Calculated properties

We ran DFT-HSE06 on tetragonal CuAg$_{2}$SiS$_{4}$ (#82) and found that its lowest zone-center optical phonon frequency (negative if imaginary) is 49.15 cm-1.

We ran DFT-HSE06 on tetragonal CuCaTeF (#129) (-0.75% isotropic strain within the (001) plane) (remark: without LO-TO splitting) and found that its highest phonon wavenumber at q = 0 (without LO–TO splitting) is 288 cm-1.

When monoclinic GaMnP$_{2}$O$_{8}$ (#5) (lattice fixed to that of AlGaP$_{2}$O$_{8}$) is calculated with DFT-HSE06, the max. atomic spin moment m$_{s}$ is 3.387 μB.

When orthorhombic Al$_{4}$Rh$_{2}$Cu (#65) is calculated with DFT-r2SCAN, the mass density is 6.184 g/cm^3, the mean nearest-neighbour distance is 2.535 Å, the a is 5.905 Å, the unit-cell parameter b is 8.277 Å, the cell length c is 4.146 Å and the average distance from the Cu site to its 12 nearest neighbors is 2.672 Å.

When monoclinic Au$_{2}$ThK$_{2}$Te$_{4}$ (#12) is calculated with DFT-r2SCAN, the orientationally averaged effective hole mass (harmonic average) is 0.317 m_0.

We ran DFT-HSE06 on Rb2TaSCl5 (I4mm) and found that its calculated electronic band gap is 3.37 eV.

When Pb2Se3 (R-3m) is calculated with r2SCAN+rVV10, the average volume per atom is 27.4 Å^3/atom.

When tetragonal Pt$_{7}$PdSi$_{4}$ (#121) is calculated with mBEEF, the average volume per atom is 14.9 Å^3/atom.

We ran PET-OMat-S (machine-learned potential) on NaLuTe2 (P-3m1) and found that its heat of formation is -1.27 eV/atom.

When rhombohedral NiHfSi$_{4}$ (#166) (lattice fixed to that of TiNiSi$_{4}$) is calculated with DFT-r2SCAN (remark: doubtful: the average over energy may be far from the value at the Fermi level itself, and can even change the other way), the density of states within about 0.2 eV of the Fermi energy is 0.270 states/eV per atom.

We ran DFT (LDA) on trigonal Al$_{2}$LuSi$_{2}$ (#164) (+0.8% isotropic strain within the (0001) plane) and found that its calculated electronic band gap is 0.00 eV.

We ran DFT (LDA) on trigonal Al$_{9}$Nb$_{2}$Ti (#164) and found that its heat of formation is -0.32 eV/atom.

We ran PET-OMat-S (machine-learned potential) on trigonal Cd$_{5}$HgSe$_{2}$Te$_{4}$ (#156) and found that its heat of formation is -0.45 eV/atom.

We ran SevenNet-0 (machine-learned potential) on MgSc2GeO6 (R3) and found that its lowest zone-center optical phonon frequency (negative if imaginary) is 188.1 cm-1.

When tetragonal ZnBe$_{2}$MgS$_{4}$ (#111) (+2% isotropic strain within the (001) plane) is calculated with B3PW91, the average volume per atom is 18.0 Å^3/atom.

We ran DFT-HSE06 on Sr2CoAuC (P4/mmm) and found that its lowest zone-center optical phonon frequency (negative if imaginary) is 37.91 cm-1.